Simulation summary

Calculations on trigonal Sn3ZrS4Se4 (P-3m1, No. 164) with HSE06@PBE yield a calculated electronic band gap of 1.33 eV.

Calculations on monoclinic ZrSi3O8 (C2/m, No. 12) with r2SCAN+rVV10 yield a calculated electronic band gap of 3.56 eV.

With HSE06@PBE, we obtain for tetragonal Ba2PbSnH8 (P4mm, No. 99) a calculated electronic band gap of 0.59 eV.

Calculations on hexagonal ordered Sn0.5Si0.5O2 (P6_3mc, No. 186) with HSE06@PBE yield a calculated electronic band gap of 4.92 eV.